Calculated properties

Compound	Symmetry	System	Method	Remark	Substitution energy [eV]
WMoSe2Te2	P3m1, trigonal	Sb_Se (next to 3 W), substituted fraction x = 1/8	PBE+D3(BJ)	-	1.85
CsAlO2	I4_1/amd, tetragonal	Hg_Al, 1-in-8 doping, with -1% equibiaxial strain parallel to (001)	LDA	doubtful: it includes the strain energy of another functional's geometry	9.60
LiPd4AgAl2	R-3m, rhombohedral	Cu_Ag, substituted fraction x = 1/4	PBE	doubtful: it includes the strain energy of another functional's geometry	-0.40
SnBiSbSe4	-	Ge substituting for Bi in a sheet, 1 in 4	SCAN	doubtful: it includes the strain energy of another functional's geometry	0.65
LiFeP	P4/nmm	Pt substituting for Fe, 1 in 8	PBEsol	-	0.03
SnGe5N8	R-3m	C substituting for N (next to 4 Ge), 1 in 16	PBE+D3	doubtful: it includes the strain energy of another functional's geometry	2.75
H2CoO2	C2/m, monoclinic	Ag_Co, substituted fraction x = 1/6	rVV10	-	1.20
costibite CoSbS	Pmn2_1, orthorhombic	Fe_Co, substituted fraction x = 1/8	PBE	doubtful: it includes the strain energy of another functional's geometry	0.28